formula  space group  case  functional  remark  net spin on all the As atoms [electrons]  net spin on all the Ga atoms [electrons]  net spin on all the Si atoms [electrons]
zincblende gallium arsenide  #216  Ga_As–Si_As complex, charge 0, spin 1/2, about C1 symmetry  PBEsol on HSE06 geometries  sensitive to the k-mesh  0.49  0.50  0.01